DFT results

largely disordered LuNi on amorphous Al2O3; DFT-r2SCAN (remark: a learned potential made the glass; this method failed its lab check); effective work function: 3.088 eV
ZrPt3 on AlGaN2(10-10); r2SCAN with HSE06 band edges (remark: this method failed its lab check); electron barrier: 2.15 eV; hole barrier: 2.03 eV